Computed values

crystal & symmetry & functional & result \\
\hline
CdZnSn4O10 & Amm2 & r²SCAN & V/N 13.7 Å3/atom \\
PtPd3 & R-3m & r²SCAN & theoretical energy band gap 0.00 eV \\